Formula & Case & Theory & Remark & ΔE_seg(In) relative to the middle of the film, < 0 if favorable [eV per In] \\
\hline
T-phase (P42/nmc) ZrO2 (101) film with 6 layers of metal ions and vacuum on both sides & indexed on a 3.6 × 3.6 × 5.2 Å cell, bare, doped with 2 In for Zr and 1 O vacancy per 45 Å² cell, dopants in the second cation layer & PBEsol on r²SCAN+rVV10 geometries & the same calculation in r2SCAN+rVV10 missed its lab check; the doped film is only metastable with the dopants in the middle; includes a rearrangement of a face with the dopants in the middle & -0.401 \\